| Formula | Symmetry | Case | Theory | Density of states within about 0.2 eV of the Fermi level [states/eV per atom] |
|---|---|---|---|---|
| tetragonal CaNiSi$_3$ | I4mm, tetragonal | (100) face, film thickness 8.1 Å | PBEsol | 0.421 |
| orthorhombic Ta$_2$WMn | Pmma, orthorhombic | (100) face, film thickness 8.9 Å | r2SCAN | 0.760 |